Simulation summary

- Hf3Cu2Al7 (C2/m), Mn substituting for Cu, 1 in 6: HSE substitution energy 1.7 eV
- Nb<sub>12</sub>MoAl<sub>3</sub> (Pmmm), V<sub>Nb</sub><sup>0</sup> defect (site 5 of 5), 32-site supercell: HISS density of states within about 0.4 eV of the Fermi level 0.705 states/eV per atom
- Pd<sub>5</sub>Sn<sub>7</sub> (I4mm), In<sub>Sn</sub> defect (site 2 of 3), substituted fraction x = 1/21: GGA-PBEsol density of states within about 0.4 eV of the Fermi level 0.363 states/eV per atom
- Gd<sub>2</sub>Bi<sub>2</sub>S<sub>3</sub>O<sub>3</sub> (Cm): PBEsol+SOC largest spin moment on one atom 6.728 μB, largest orbital moment on one atom, in size 0.020 μB
- Pb2CdSe3 (P-3m1), (10-10) surface, 10.9 Å film: mBEEF electron affinity 4.1 eV
- Ta3Cu (Pm-3n), neutral Cu vacancy, 32-atom cell: r²SCAN mean outward shift of the defect site's first shell of neighbours -0.015 Å, largest shift of a host atom 0.027 Å
- (10-10) LiTl<sub>2</sub>TiCl<sub>6</sub> surface (P-3m1), 11.9 Å thin film: r²SCAN electron affinity 4.0 eV
- (010) SrMgAgAl<sub>2</sub> surface (Imm2), 9.0 Å thin film: HSE calculated band gap 0.0 eV
- BiSbTe3 (Pmn21), sheet, 2 layers: r²SCAN+D3(BJ) mean distance to the nearest neighbour 2.922 Å, height between the outermost atoms 13.10 Å, mean spacing of the layers 7.109 Å
- Sc<sub>2</sub>S<sub>3</sub> (P-1), I<sub>S</sub> defect (site 2 of 6), substituted fraction x = 1/24: HSE calculated widest gap near the Fermi level 2.122 eV, calculated gap between filled and empty levels 0.000 eV [experiment: undoped Sc2S3 (Fddd): band gap = 2.78 eV]
- Ti4MnSe8 (I-4m2), neutral H interstitial, 26-atom cell: GGA-PBEsol density of states within about 0.4 eV of the Fermi level 0.535 states/eV per atom, spin polarisation near the Fermi level 18.18 %, net spin moment of the cell 10.68 μB, largest spin moment on one atom 3.964 μB
- Mo<sub>2</sub>Si (I4/mcm), Cr<sub>Mo</sub> defect, substituted fraction x = 1/16: BEEF-vdW substitution energy 0.5 eV
- Mg<sub>3</sub>MnN<sub>3</sub> (Cmcm), P<sub>N</sub> defect (6-fold site), substituted fraction x = 1/12: LDA (remark: doubtful: it includes the strain energy of another functional's geometry) substitution energy 3.5 eV
- Hg4PoTe3 (Pm-3m): OFR2 formation energy 0.0 eV per atom
- Sc<sub>5</sub>Ga<sub>2</sub>Te (Fmmm), Zn<sub>Ga</sub> defect, substituted fraction x = 1/8: HSE substitution energy 0.7 eV
- (100) CdHgOSe surface (Pca2<sub>1</sub>), 13.4 Å thin film: HSE electron affinity 4.9 eV
- Al2O3 (P21/c), (001) surface, 10.1 Å film: TASK ionization potential 7.7 eV
- Hf<sub>5</sub>Ge<sub>3</sub> (P6<sub>3</sub>/mcm), Zr<sub>Hf</sub> defect (15-fold site), substituted fraction x = 1/20: r²SCAN lattice constant a 7.961 Å, lattice constant c 5.539 Å, mean distance from the doped site to its 15 nearest neighbours 3.221 Å, change in volume per atom 0.236 %
- Ba3W2O9 (R-3c), Rb substituting for Ba, 1 in 6: WC (remark: doubtful: it includes the strain energy of another functional's geometry) substitution energy 5.0 eV
- Ni<sub>2</sub>AuAgSn<sub>4</sub> (C2/m): BEEF-vdW density of states within about 0.4 eV of the Fermi level 0.498 states/eV per atom
- NiAgCu<sub>2</sub>In<sub>8</sub> (C222), Co<sub>Cu</sub> defect (next to 8 In and 2 Ni), substituted fraction x = 1/6: MACE-MPA-0 (machine-learned potential) substitution energy 0.1 eV
- HfGe2Si3N8 (C2/m), Sn substituting for Si (6-fold site), 1 in 6: r²SCANh calculated widest gap near the Fermi level 2.353 eV, calculated gap between filled and empty levels 2.353 eV
- (100) IrCo<sub>2</sub>Pt surface (P4/nmm), 3.7 Å thin film: PBEsol+SOC surface energy 2.6 J/m²
- Ga<sub>5</sub>Al<sub>2</sub>Sb<sub>7</sub> (I-4m2): HSE formation energy -0.3 eV per atom